Simulation summary

crystal  space group  case  functional  remark  result
CoAl  Pm-3m  B trapped at a vacancy of Co, B next to 8 Al and 6 Co, including the vacancy's formation, B taken from α-rhombohedral B, removed Co referred to the pure element  r2SCAN+rVV10 on rescaled r2SCAN geometries  not checked against measurements; run without spin, though r2SCAN would give the crystal moments  solution energy (without zero-point energy) 3.00 eV
single Mo interstitial in H-free a-SiOC containing 9% C  -  q = +3, midgap Fermi level, mean over the most stable site in each supercell  r2SCAN+rVV10 on r2SCAN geometries  not checked against measurements; the glass is a bond-switching model  solution energy (against bulk Mo) 7.67 eV; solution energy (against a free Mo atom) 1.68 eV
Si₂₇C₁₈O₄₅H₅₄ model of porous organosilicate glass (SiCOH) with two methyls for every three silicon atoms  -  one NH3 molecule, most stable location in one simulation box, center-to-nearest-atom distance in undisturbed glass: 2.47 Å, shortest contact: H···O 2.39 Å  r2SCAN on r2SCAN+rVV10 geometries  not checked against measurements; the glass is a bond-switching model  solution energy (from the free gas, negative if bound) -0.22 eV
nickel monosilicide (NiSi)  Pnma  Nᵢ defect, ground-state configuration, N adjacent to 2 Si and 3 Ni, N₂ gas as the N reservoir  DFT-r2SCAN  not checked against measurements  solution energy (without zero-point energy) 1.86 eV; solution energy (with zero-point energy) 1.89 eV
single interstitial Cu atom in a-Al₃O₃N  -  q = +1, midgap Fermi level, mean over the most stable site in each supercell  r2SCAN+rVV10 on r2SCAN geometries  not checked against measurements; a learned potential made the glass; the glass settled further in some cells  solution energy (against bulk Cu) 1.13 eV; solution energy (against a free Cu atom) -3.00 eV
niobium mononitride (NbN)  P6̄m2  W_Nb defect, chemical potentials bounded by the elemental phases or spontaneous vacancy formation, competing compounds not considered  optB86b-vdW on r2SCAN geometries  not checked against measurements  solution energy (Nb-rich, W from bulk W) 1.40 eV; solution energy (N-rich, W from bulk W) -1.27 eV
single interstitial Cu atom in a-TiB₂  -  relaxation started from the biggest holes in the network, averaged over sites  PBEsol on r2SCAN geometries  not checked against measurements; a learned potential made the glass; the glass settled further at some sites  solution energy (against bulk Cu) -0.21 eV
tungsten monocarbide (WC)  P6̄m2  Mg_W defect  PBEsol on r2SCAN geometries  not checked against measurements; may not be converged with the cell's size  solution energy (against bulk Mg and bulk W) 4.22 eV
hydrogenated a-SiC containing 42 atom % H (Si₄₀C₄₄H₆₀ supercell)  -  one triplet O2 molecule, most stable location in one simulation box, center-to-nearest-atom distance in undisturbed glass: 2.24 Å, shortest contact: O···H 2.42 Å  r2SCAN on r2SCAN+rVV10 geometries  not checked against measurements; the glass is a bond-switching model; the search can miss sites where the gas takes an electron or reacts  solution energy (from the free gas, negative if bound) 0.10 eV
ruthenium monoaluminide (RuAl)  Pm3̄m  Ag_Al defect, chemical potentials bounded by the elemental phases or spontaneous vacancy formation, competing compounds not considered  DFT-r2SCAN  not checked against measurements  solution energy (Ru-rich, Ag from bulk Ag) 2.15 eV; solution energy (Al-rich, Ag from bulk Ag) 3.57 eV
purple gold (AuAl₂)  Fm3̄m  Cᵢ defect, lowest-energy site, C coordinated by 4 Al and 1 Au, C from CH₄ with H₂ as by-product  RPBE on rescaled r2SCAN geometries  not checked against measurements  solution energy (without zero-point energy) 4.54 eV; solution energy (with zero-point energy from r2SCAN) 3.99 eV
interstitial In atom in amorphous hydrogenated silicon nitride, a-SiN:H, containing 20 at.% H  -  q = +3, midgap Fermi level, mean over the most stable site in each supercell  DD-PBE0 on r2SCAN geometries  not checked against measurements; the glass is a bond-switching model; the guest binds to a flaw of the glass in some cells  solution energy (against a free In atom) 2.33 eV
an extra Cu atom in borophosphosilicate glass with three B and two P to 14 Si  -  charge 0, mean over cells' lowest sites  PBEsol on r2SCAN geometries  not checked against measurements; the glass is a bond-switching model  solution energy (against bulk Cu) 2.97 eV; solution energy (against a free Cu atom) -1.10 eV
Nb2N (niobium subnitride)  P-31m  silver at the nitrogen position, most stable of the symmetry-inequivalent sites, chemical-potential limits from the pure elements or the onset of spontaneous vacancies, other compounds neglected  PBEsol on r2SCAN geometries  not checked against measurements  solution energy (Nb-rich, Ag from bulk Ag) 5.90 eV; solution energy (N-rich, Ag from bulk Ag) 9.12 eV
Y_i in CDO (SiCOH), CH3/Si = 2/3  -  q = +1, midgap Fermi level, mean over the most stable site in each supercell  PBEsol on r2SCAN geometries  not checked against measurements; the glass is a bond-switching model  solution energy (against bulk Y) -0.62 eV; solution energy (against a free Y atom) -5.24 eV
an extra Cu atom in amorphous HfAl2O5  -  charge +2, Fermi level at mid-gap, mean over cells' lowest sites  HSE06 on r2SCAN geometries  not checked against measurements; a learned potential made the glass; the glass settled further in some cells  solution energy (against a free Cu atom) -1.84 eV